Calculated properties

We ran PBEsol on r²SCAN geometries on interstitial iron in hexagonal TaSi2 (tantalum silicide) in P6222, hexagonal (remark: not checked against measurements) and found that its dissolution energy of Fe, referenced to bulk Fe is 1.43 eV.

When yttrium-doped P6₃mc ZnO with 1.39% substitution on the zinc sublattice (5.9×10²⁰ dopant atoms/cm³) (neutral dopants in a periodic supercell, undoped r2SCAN lattice parameters, without SOC) is calculated with r²SCAN (remark: not checked against measurements), the Ω_cell × rms electron–dopant matrix element Mkk′ for k and k′ 0.40 Å⁻¹ apart at 0.54 eV from the band edge is 31 eV Å³.

When Ga at the coincidence interface of Mo(110) with TiN(001) (one solute atom per 0.84 nm², matched at 12:10 surface cells, rotated by 26.2°, TiN strained by -1.9% and -4.1%) is calculated with RPBE (remark: not checked against measurements; an idealized interface, with no sites tried inside the TiN), the lowest segregation energy, referenced to a substitutional site in bulk Mo (negative values favour segregation) is -0.49 eV.

We ran r²SCAN on r²SCAN+rVV10 geometries on an N atom (in C6H18HfN3; bonded to 2 C and Hf, and to Zn of the surface; one of 2 alike) of the adsorbed product of the step O-H* + Hf(NMe2)4 → O-Hf(NMe2)3* + HNMe2 on hydroxylated (0001) surface of wurtzite ZnO with 5.6 bridging OH groups per nm² (areal coverage of 0.92 per square nanometer) (remark: the slab has an unscreened polarization field; the product may have lower forms) and found that its highest minus lowest initial-state N 1s core-level shift (CLS) among like atoms is 0.06 eV.

We ran RPBE on the C-doped Σ3 (111)[1-10] coherent twin grain boundary of fcc Ir (GB solute coverage = 1.3 atoms nm⁻²) (remark: the same calculation in r2SCAN missed its lab check; the solute's site lies off the boundary plane) and found that its most negative segregation energy among the sites, from the most stable site in bulk Ir (negative = attractive) is 0.01 eV.

We ran r²SCAN-D4/SMD//B3LYP-D4 on the reaction of HF with H3O⁺ in water that breaks the Si-O bond of Si(CH2CH2CF3)(CH3)2-OSiH3 (cluster model of a silylated oxide or low-k film) (1 M pre-complexed etchant, +3 explicit H2O, direct reaction, no adduct formed) (remark: this method missed its lab check) and found that its free energy of activation ΔG_act (25 °C, max. rise from reactants or any prior minimum) is 87.7 kJ/mol and its decadic logarithm of the Eyring–Polanyi rate per bond in s⁻¹ at 25 °C with the pre-formed etchant complex at 1 mol dm⁻³ is -2.6.

We ran ωB97X-D3(BJ) on gaseous AsCl2(hmds) (name: (bis(trimethylsilyl)amino)dichloroarsine) and found that its stockholder (Hirshfeld) charge on As is 0.38 e, its lowest Hirshfeld (stockholder) charge at any one chlorine centre is -0.15 e, its most positive Hirshfeld charge on a single Cl atom is -0.13 e and its summed Hirshfeld atomic charges of the bis(trimethylsilyl)amido ligand is -0.09 e.

When a bismuth dopant on a selenium site in α-GeSe is calculated with DD-RSH-CAM (remark: may be too deep; spin-orbit coupling matters here, and is left out; a charge may not be stable; a less sure level; this method missed its lab check), the (0/+) defect level above the top of the valence band is 0.25 eV and the (0/+) defect level below the bottom of the conduction band is 1.05 eV.